{"compound": "SrMgSn", "space_group": "Pnma, No. 62", "system": "(101) surface plane", "method": "BEEF-vdW, on RPBE's structures", "adsorption energy of H by BEEF-vdW [eV]": -0.73, "adsorption energy of CO by BEEF-vdW [eV]": -0.65, "adsorption energy of H less that of CO by BEEF-vdW [eV]": -0.08}
{"compound": "ScHf2N3", "space_group": "P-3m1", "system": "(10-12) surface", "method": "BEEF-vdW, on RPBE's structures", "adsorption energy of H by BEEF-vdW [eV]": -0.44}
{"compound": "Zr5Te4", "space_group": "I4/m, No. 87", "system": "(110) surface plane, slab: large", "method": "BEEF-vdW, on RPBE's structures", "adsorption energy of H by BEEF-vdW [eV]": -0.52, "adsorption energy of N by BEEF-vdW [eV]": -2.41, "adsorption energy of H less that of N by BEEF-vdW [eV]": 1.89}
{"compound": "IrCu", "space_group": "P4/nmm, No. 129", "system": "(001) surface plane", "method": "BEEF-vdW, on RPBE's structures", "adsorption energy of H by BEEF-vdW [eV]": 0.09, "adsorption energy of CO by BEEF-vdW [eV]": -0.95, "adsorption energy of H less that of CO by BEEF-vdW [eV]": 1.04}
{"compound": "Ca3Ni2As3", "space_group": "Cmcm, No. 63", "system": "(010) surface plane", "method": "BEEF-vdW, on RPBE's structures", "adsorption energy of H by BEEF-vdW [eV]": 0.05, "adsorption energy of S by BEEF-vdW [eV]": -1.70, "adsorption energy of H less that of S by BEEF-vdW [eV]": 1.75}
{"compound": "Th2Cu2Au", "space_group": "P4/mbm, No. 127", "system": "(201) surface plane", "method": "BEEF-vdW, on RPBE's structures", "adsorption energy of H by BEEF-vdW [eV]": -0.64, "adsorption energy of CO by BEEF-vdW [eV]": -1.81, "adsorption energy of H less that of CO by BEEF-vdW [eV]": 1.18}
{"compound": "NdZnGa", "space_group": "P63mc, No. 186", "system": "(10-12) surface plane", "method": "BEEF-vdW, on RPBE's structures", "adsorption energy of H by BEEF-vdW [eV]": -0.60, "adsorption energy of CO by BEEF-vdW [eV]": -1.06, "adsorption energy of H less that of CO by BEEF-vdW [eV]": 0.45}
{"compound": "W2Si", "space_group": "Fddd", "system": "(101) surface", "method": "BEEF-vdW, on RPBE's structures", "adsorption energy of H by BEEF-vdW [eV]": -0.67}